Ca2YAu3 (Cmmm) / DFT-r2SCAN / bulk modulus: 66 GPa